formula	space group	functional	result
ScFeGe (101̄0)	P6̄2m	DFT (r2SCAN)	WF 3.13 eV
chalcopyrite BeGeAs₂	-	r²SCANh	computed minimum direct band gap 1.83 eV; mass density 4.89 g cm⁻³; energy relative to competing phases -68 meV/atom